Calculated properties

PBEsol predicts that copper substituted for nickel at the (011) twin boundary in MnP-structured NiSi (one solute per 0.66 nm² of boundary area) (remark: not checked against measurements) has a solute binding energy at the most stable site relative to a substitutional site in bulk NiSi, negative if bound of -0.27 eV.